Simulation summary

Within DFT-PBEsol, the (0 0 1) surface of NaReF6 in Fm-3m (8.4-Å-thick slab) is found to have a surface energy σ of 0.08 J m-2.
Within SevenNet-l3i5 (machine-learned potential), Zr3Rh2PdAl3 in P-62m is found to have an incompressibility of 137 GPa.
Ag2Cu5 in R-3m was studied in vdW-DF2 (remark: doubtful: it includes the strain energy of another functional's geometry), where its E_form equals 0.18 eV/atom.
Ir substituting for Pt in Pt2NiZn in I4/mmm (1 in 16) was studied in DFT-r2SCAN, where its DOS near EF (about ±0.4 eV) equals 0.560 states/eV per atom, its spin polarisation near the Fermi level equals -46.35 %, its M_tot per cell equals 11.05 μ_B and its highest spin magnetic moment among all atomic sites equals 1.065 μ_B.
BaGa4O7 in Pmn2_1 was studied in DFT-HSE06 (remark: doubtful: it includes the strain energy of another functional's geometry), where its E_form equals -2.19 eV/atom.
LaO3 in Cmcm was studied in DFT-PBEsol (remark: without LO-TO splitting), where its top zone-centre optical mode equals 1216 cm^-1.
Ta3Mo2Rh in Cmmm was studied in PET-OMAD-S (machine-learned potential), where its volume equals 16.1 Å³ per atom.
A V_Cu⁰ center in NiCuSn2 in Pmma (32 atoms per supercell, pure elements as reference) was studied in BLYP (remark: doubtful: it includes the strain energy of another functional's geometry), where its ΔEf equals 0.12 eV.